reaction [NiCl2]2(g) + 8 SiHCl3(g) → Ni2Si(s) + 7 SiCl4(g) + 4 H2(g); optB88-vdW//rev-vdW-DF2 (remark: this method missed its lab check, putting depositions too far uphill); reaction energy (electronic): -5.92 eV; ΔG$_{rxn}$ (200 °C, each gas at 1 bar): -6.06 eV; ΔG$_{rxn}$ (300 °C, each gas at 1 bar): -6.06 eV; ΔG$_{rxn}$ (400 °C, each gas at 1 bar): -6.07 eV
reaction Ir(cod)Cp(g) + 35/2 H2(g) → Ir(s) + 13 CH4(g), cod: 1,5-cyclooctadiene; optB88-vdW//rev-vdW-DF2 (remark: this method missed its lab check, putting depositions too far uphill); reaction energy (electronic): -14.33 eV; ΔG$_{rxn}$ (200 °C, each gas at 1 bar): -9.66 eV; ΔG$_{rxn}$ (300 °C, each gas at 1 bar): -9.21 eV; ΔG$_{rxn}$ (400 °C, each gas at 1 bar): -8.71 eV
reaction CoCp(CO)2(g) + AlI3(g) + 5/2 H2(g) → CoAl(s) + CH3CHCH2(g) + C2H4(g) + 2 CO(g) + 3/2 I2(g); optB88-vdW//rev-vdW-DF2 (remark: this method missed its lab check, putting depositions too far uphill); reaction energy (electronic): 2.48 eV; ΔG$_{rxn}$ (200 °C, each gas at 1 bar): 1.82 eV; ΔG$_{rxn}$ (300 °C, each gas at 1 bar): 1.63 eV; ΔG$_{rxn}$ (400 °C, each gas at 1 bar): 1.45 eV
the reaction Ru(EtCp)2(g) + SiH3N(CH3)2(g) → RuSi(s) + 2 cyclo[C(CHCH3)CHCHCHCH](g) + CH3NCH2(g) + 3 H2(g); RPBE//rev-vdW-DF2 (remark: this method missed its lab check, putting depositions too far uphill); reaction energy (electronic): 2.05 eV; ΔG$_{rxn}$ (200 °C, each gas at 1 bar): -1.26 eV; ΔG$_{rxn}$ (300 °C, each gas at 1 bar): -1.83 eV; ΔG$_{rxn}$ (400 °C, each gas at 1 bar): -2.41 eV
reaction 2 Co(iPr-dad)2(g) + 9 Al(N(CH3)2)3(g) → Co2Al9(s) + 14 CH3CHCH2(g) + 35 HCN(g) + 71/2 H2(g) + 9 CH4(g), iPr-dad: 1,4-diisopropyl-1,4-diazabutadiene; optB88-vdW//rev-vdW-DF2 (remark: this method missed its lab check, putting depositions too far uphill); reaction energy (electronic): 70.83 eV; ΔG$_{rxn}$ (200 °C, each gas at 1 bar): 0.96 eV; ΔG$_{rxn}$ (300 °C, each gas at 1 bar): -11.16 eV; ΔG$_{rxn}$ (400 °C, each gas at 1 bar): -23.31 eV
Co(CO)$_4$(g) + 2 SiH$_4$(g) → CoSi$_2$(s) + 4 CO(g) + 4 H$_2$(g); optB88-vdW//rev-vdW-DF2 (remark: this method missed its lab check, putting depositions too far uphill); reaction energy (electronic): 0.84 eV; ΔG$_{rxn}$ (200 °C, each gas at 1 bar): -2.25 eV; ΔG$_{rxn}$ (300 °C, each gas at 1 bar): -2.83 eV; ΔG$_{rxn}$ (400 °C, each gas at 1 bar): -3.42 eV
reaction Ru(EtCp)2(g) + 5 H2(g) → Ru(s) + 7 C2H4(g); rev-vdW-DF2 (remark: this method missed its lab check, putting depositions too far uphill); reaction energy (electronic): 2.36 eV; ΔG$_{rxn}$ (200 °C, each gas at 1 bar): 1.04 eV; ΔG$_{rxn}$ (300 °C, each gas at 1 bar): 0.67 eV; ΔG$_{rxn}$ (400 °C, each gas at 1 bar): 0.32 eV
the reaction Nb(CH3)3Cl2(g) + 3 SiH3N(CH3)2(g) → NbSi2(s) + 3 CH3NCH2(g) + SiCl2(g) + 9/2 H2(g) + 3 CH4(g); rev-vdW-DF2 (remark: this method missed its lab check, putting depositions too far uphill); reaction energy (electronic): 0.96 eV; ΔG$_{rxn}$ (200 °C, each gas at 1 bar): -3.78 eV; ΔG$_{rxn}$ (300 °C, each gas at 1 bar): -4.66 eV; ΔG$_{rxn}$ (400 °C, each gas at 1 bar): -5.54 eV
reaction 3 Rh(C2H4)2Cp(g) + 8 SiH2I2(g) → Rh3Si4(s) + 3 CpH(g) + 4 SiI4(g) + 6 C2H4(g) + 13/2 H2(g); rev-vdW-DF2 (remark: this method missed its lab check, putting depositions too far uphill); reaction energy (electronic): -4.69 eV; ΔG$_{rxn}$ (200 °C, each gas at 1 bar): -9.76 eV; ΔG$_{rxn}$ (300 °C, each gas at 1 bar): -10.74 eV; ΔG$_{rxn}$ (400 °C, each gas at 1 bar): -11.72 eV
reaction Ta(N(CH3)2)5(g) + 3 Al(CH3)3(g) + 2 H2(g) → Al3Ta(s) + 5 CH3NCH2(g) + 9 CH4(g); r2SCAN+rVV10//rev-vdW-DF2 (remark: this method missed its lab check, putting depositions too far uphill); reaction energy (electronic): -0.19 eV; ΔG$_{rxn}$ (200 °C, each gas at 1 bar): -5.01 eV; ΔG$_{rxn}$ (300 °C, each gas at 1 bar): -5.99 eV; ΔG$_{rxn}$ (400 °C, each gas at 1 bar): -6.95 eV
reaction Mo((CH3)3CN)2Cl2(g) → Mo(s) + 2 CH3C(CH2)CH3(g) + N2(g) + 2 HCl(g); optB88-vdW//rev-vdW-DF2 (remark: this method missed its lab check, putting depositions too far uphill); reaction energy (electronic): 3.11 eV; ΔG$_{rxn}$ (200 °C, each gas at 1 bar): -0.16 eV; ΔG$_{rxn}$ (300 °C, each gas at 1 bar): -0.75 eV; ΔG$_{rxn}$ (400 °C, each gas at 1 bar): -1.35 eV
reaction 5/3 WSi2(s) + W(CH3)6(g) → 10/3 SiC(s) + 8/3 WC(s) + 9 H2(g); r2SCAN+rVV10//rev-vdW-DF2 (remark: this method missed its lab check, putting depositions too far uphill); reaction energy (electronic): -2.10 eV; ΔG$_{rxn}$ (200 °C, each gas at 1 bar): -7.76 eV; ΔG$_{rxn}$ (300 °C, each gas at 1 bar): -8.59 eV; ΔG$_{rxn}$ (400 °C, each gas at 1 bar): -9.43 eV
reaction 5 TaCl5(g) + 25/3 NH3(g) → Ta5N6(s) + 7/6 N2(g) + 25 HCl(g); optB88-vdW//rev-vdW-DF2 (remark: this method missed its lab check, putting depositions too far uphill); reaction energy (electronic): 13.73 eV; ΔG$_{rxn}$ (200 °C, each gas at 1 bar): 3.98 eV; ΔG$_{rxn}$ (300 °C, each gas at 1 bar): 2.46 eV; ΔG$_{rxn}$ (400 °C, each gas at 1 bar): 0.93 eV
the reaction 3 IrCp(CO)2(g) + 5 SiH3CH3(g) → Ir3Si5(s) + 3 CpH(g) + 5/2 C2H4(g) + 6 CO(g) + 17/2 H2(g); rev-vdW-DF2 (remark: this method missed its lab check, putting depositions too far uphill); reaction energy (electronic): 2.37 eV; ΔG$_{rxn}$ (200 °C, each gas at 1 bar): -5.38 eV; ΔG$_{rxn}$ (300 °C, each gas at 1 bar): -6.81 eV; ΔG$_{rxn}$ (400 °C, each gas at 1 bar): -8.23 eV
Mo(C$_6$H$_6$)$_2$(g) + 2 SiH$_4$(g) → MoSi$_2$(s) + 2 C$_6$H$_6$(g) + 4 H$_2$(g); rev-vdW-DF2 (remark: this method missed its lab check, putting depositions too far uphill); reaction energy (electronic): -3.31 eV; ΔG$_{rxn}$ (200 °C, each gas at 1 bar): -5.07 eV; ΔG$_{rxn}$ (300 °C, each gas at 1 bar): -5.41 eV; ΔG$_{rxn}$ (400 °C, each gas at 1 bar): -5.76 eV
reaction Rh(C2H4)2Cp(g) + 2 Al(C2H5)3(g) → RhAl(s) + Al(C2H5)2Cp(g) + 5 C2H4(g) + C2H6(g) + H2(g); rev-vdW-DF2 (remark: this method missed its lab check, putting depositions too far uphill); reaction energy (electronic): -0.23 eV; ΔG$_{rxn}$ (200 °C, each gas at 1 bar): -3.80 eV; ΔG$_{rxn}$ (300 °C, each gas at 1 bar): -4.46 eV; ΔG$_{rxn}$ (400 °C, each gas at 1 bar): -5.11 eV